According to mBEEF, MnVCo6Ga4 [C2/m] (remark: doubtful: it includes the strain energy of another functional's geometry) has an energy of mixing ΔE_mix (reference states: MnCo3Ga2 and VCo3Ga2, both in space group Cmmm) of -20.51 meV atom⁻¹.